DFT results

| Compound | Space group | Functional | Result |
|---|---|---|---|
| V3Mn2Fe | P4/mmm | r2SCAN | electrons per atom (filled shells, V 3d) 3.9; band centre from the Fermi level (filled shells, V 3d) -2.05 eV; electrons per atom (filled shells, Mn 3d) 5.8; band centre from the Fermi level (filled shells, Mn 3d) -2.56 eV; electrons per atom (filled shells, Fe 3d) 6.7; band centre from the Fermi level (filled shells, Fe 3d) -3.17 eV |
| CuRhSe2 | P2_1/m | r2SCAN | energy of formation -0.32 eV per atom |
| Cs2NaAlSb2 | Ibam | r²SCAN+rVV10 | calculated least direct gap 1.59 eV; calculated band gap with spin-orbit coupling 1.36 eV |
| ErPdIn | P-62m | r2SCAN | interband ε2 (0.5 eV) 32; interband ε2 (0.75 eV) 27; interband ε2 (1 eV) 29; interband ε2 (1.25 eV) 31; interband ε2 (1.5 eV) 19; interband ε2 (2 eV) 14 |